| Compound | Space group | Functional | Result |
|---|---|---|---|
| BaTiSe3 | P3m1 | r2SCAN | density 5.145 g cm⁻³; mean nearest-neighbor separation 2.725 Å; a-axis lattice constant 4.579 Å; lattice parameter c 7.504 Å; average distance from the Se site to its first coordination shell 2.948 Å |
| CoCu4 | P4_2/m | MACE-MPA-0 (machine-learned potential) | Voigt–Reuss–Hill shear modulus 54.15 GPa; Hill-averaged Young's modulus 143.5 GPa; elastic stiffness constant C11 195.1 GPa; elastic stiffness constant C12 96.78 GPa; elastic stiffness constant C13 116.6 GPa; elastic stiffness constant C33 178.2 GPa |
| Sc2AgMg | Cmcm | PET-OMat-S (machine-learned potential) | compression modulus 60 GPa |
| Ti2Cu3Ag3 | Pmm2 | PBEsol | calculated energy gap 0.00 eV |